{"compound": "C15 PrFe2", "space_group": "Fd-3m", "method": "r2SCAN", "average QTAIM atomic volume of Pr [Å3]": 20.0, "average QTAIM atomic volume of Fe [Å3]": 16.8}
{"compound": "Cs2Hg2SnBr4", "space_group": "I4/mmm", "method": "r2SCAN+rVV10", "first-neighbor distance r(Hg–Hg) [Å]": 2.82, "nearest-neighbour Hg–Sn distance [Å]": 2.89, "nearest-neighbour Sn–Br distance [Å]": 2.91, "nearest-neighbour Cs–Br distance [Å]": 3.71}
{"compound": "Cu₂ZnTiS₄", "space_group": "I-42m", "method": "r2SCAN", "energy separation between the two highest valence bands [eV]": 0.00}
{"compound": "La2ZnSi3", "space_group": "Fmmm", "method": "r2SCAN", "single-crystal elastic constant C11 [GPa]": 186, "single-crystal elastic constant C12 [GPa]": 51.5, "single-crystal elastic constant C13 [GPa]": 47.9, "single-crystal elastic constant C22 [GPa]": 128, "single-crystal elastic constant C23 [GPa]": 49.8, "single-crystal elastic constant C33 [GPa]": 191}